Calculated properties

compound; space group; system; functional; remark; result
Re on Zr's site in free-standing monolayer ZrNCl (β); -; -; r2SCAN+rVV10; "depends on the cell's size; the carrier is lower when delocalised; such values missed their lab check"; "transition level ε(1-/2-) measured from the VBM 3.43 eV; transition level ε(1-/2-) measured down from the CBM -1.24 eV; (-1/-2) charge transition level relative to the vacuum level -3.52 eV"
O vacancy occupied by two H in amorphous In-Zn oxide with In:Zn = 2:1; -; average over sites; DD-PBE0; "a learned potential made the glass; not checked against measurements"; "transition level ε(2+/0) measured down from the CBM -0.76 eV; +2/0 defect level depth below the conduction band edge (positive = below E_C), after any hop to a lower-energy site in each charge state -0.70 eV"
*COH → *CO + *H on RuAl(100) (Al-terminated); -; -; rev-vdW-DF2; not checked against measurements; reaction energy at infinite separation of the adsorbed species -0.90 eV
bcc Mo(100) with a thin SiO2 capping layer made by melt-quenching; -; surface cell of 159 Å², layer of 40 atoms/nm², ensemble average over 2 samples; LAK + Boltzmann transport; "the same calculation in r2SCAN missed its lab check; a learned potential made the layer; the bare face reconstructs in this cell"; "1 − p, with p the Fuchs specularity parameter (0 for specular reflection) 0.833; dρ/d(1/t) per surface in the thick-film limit 11.19 μΩ cm nm"
Si in place of Al in the a-Al2O3 stack between TaN(001) electrodes, with an added 4.8 O/nm²; -; at interface 1, 2.9 Å from the electrode's outer plane, bonded to 4 O, 8.0×10¹³ per cm²; HSE06 hybrid DFT; "one site in one model; includes a wider rearrangement of the stack; a hybrid's energy for a metal is a doubtful reference; not checked against measurements"; formation energy at the electrode's Fermi level (against Si and fcc Al) 1.40 eV
AlMe2Cl on clean GaSb(110); -; adsorbed as the whole molecule, 0.63 per square nanometre; r2SCAN+rVV10; this method missed its lab check; adsorption energy relative to half a free dimethylaluminum chloride molecule, [AlMe2Cl]2 -0.66 eV
forward reaction of the aqueous equilibrium H2O2 + [Al(OH)3(NH2)]⁻ ⇌ NH3 + [Al(OH)3(OOH)]⁻; -; 1 M in pure H2O, no dissociation, no explicit solvent waters; PBE0-D3(BJ)/SMD//B3LYP-D4; checked against only a few measurements; Gibbs free energy change for the reaction at 25 °C -66.9 kJ/mol
isolated Ru⁰–Rh⁰ atom pair; -; classical trajectories on the repulsive branch of the lowest potential curve found, at the stated c.m. energy; scalar-relativistic r2SCAN; not checked against measurements; "transport cross-section σ_tr at E = 100 eV 4.46 Å²; transport cross-section σ_tr at E = 300 eV 3.02 Å²; transport cross-section σ_tr at E = 1000 eV 1.79 Å²; transport cross-section σ_tr at E = 3000 eV 0.981 Å²"
InGaZnO4; P2/m; vacancy of Zn, with its cations ordered, net spin 1 μB at charge -1 and 0 μB at charge -2; DD-r2SCAN; one charge is never the lowest (negative U); "transition level ε(1-/2-) measured from the VBM 1.77 eV; transition level ε(1-/2-) measured down from the CBM 2.31 eV"
non-crystalline Si3N4 functionalized with NH2 at 4.3 groups/nm² and NH at 4.3 groups/nm²; -; F atom (bonded to W, and to Si of the surface) of intact adsorbed WF6, adsorbed at an areal density of 0.86/nm²; PBEsol ΔSCF on r2SCAN+rVV10 geometries; "not checked against measurements; one small patch, and a learned potential made the glass; the surface is metastable, as it has a lower form; partly dissociated, with a bond stretched by over 18%"; E_B(F 1s) − E_B(F 1s, F bonded to W in WF6 gas) -4.11 eV
bare (111) face of copper; -; "tricarbonyl(trimethylenemethane)ruthenium adsorbed on a full inhibitor layer of butanethiol (bound by BuSH → C4H9S* + ½ H2; 6.1 per nm²), surface cell area 1.48 nm², p = 10 Pa"; transition-state theory on optB88-vdW//r2SCAN+rVV10; "not checked against measurements; with estimated vibrations"; log10(θ) at adsorption-desorption equilibrium for the intact molecule, 250 °C, reactions ignored -10.3
non-crystalline In–Ga–Zn oxide with [In]:[Ga]:[Zn] = 2:1:3; -; O atom (neighbours Zn at 1.96 Å (which has 4 O), In at 2.17 Å (6 O), In at 2.20 Å (6 O), In at 2.22 Å (6 O)), defect-free quenched configuration #1; r2SCAN meta-GGA; "not checked against measurements; a learned potential made the glass"; initial-state ΔBE(O 1s) vs. the O mean in the defect-free film 0.27 eV
gaseous Hf(OEt); -; name: ethoxohafnium; ωB97M-V//ωB97X-D3(BJ); spin-contaminated; "contribution of hafnium 5d atomic orbitals to the molecular orbital that loses an electron on vertical ionization 91 %; contribution from outside the free atoms' occupied shells to the orbital emptied by vertical ionisation 9 %; root-mean-square radius of the orbital emptied on vertical ionisation 1.4 Å"
4H-SiC; -; Co_i center; r2SCAN meta-GGA; a lower state may be missing; "unpaired-spin count for q = +3 0.0; unpaired-spin count for q = +2 1; unpaired-spin count for q = +1 2; unpaired-spin count for q = 0 1; unpaired-spin count for q = -1 0.0; Co site-projected magnetic moment inside the PAW augmentation sphere, defect charge +2 0.92 μB"
amorphous GaZnO_x (Ga/Zn = 1/1); -; "Ga atom (bonded to 4 O; 3.87 Å from the defect) at an O vacancy (charge 0; the missing O was bonded to 2 Ga and 1 Zn; nearest metals Zn at 1.6 Å, Ga at 1.6 Å, Ga at 2.7 Å, Zn at 3.7 Å and Ga at 3.7 Å)"; HSE06 on r2SCAN geometries; "such values missed their lab check; a learned potential made the glass"; ⁷¹Ga C_Q -16.4 MHz
hydroxylated monoclinic ZrO2 (-111) surface with a bridging OH density of 4.5 nm⁻²; -; reaction Ru(EtCp)2 → Ru(EtCp)* + EtCp* (Ru(EtCp)2 = bis(ethylcyclopentadienyl)ruthenium), 1.33 nm² of surface per supercell; rev-vdW-DF2//r2SCAN+rVV10; not checked against measurements; E(adsorbed products) − E(separated reactants) 1.16 eV